Calculated properties

With BEEF-vdW, we obtain for YAl2Si2 (P-3m1) (compare: mixture) a formation energy in BEEF-vdW of -0.362 eV per atom, a spread of the formation energy over BEEF-vdW's ensemble of 0.111 eV per atom, a spread of the energy above the mixture of its competing phases of 86 meV per atom and a share of the ensemble in which it lies below the mixture of its competing phases of 41 %.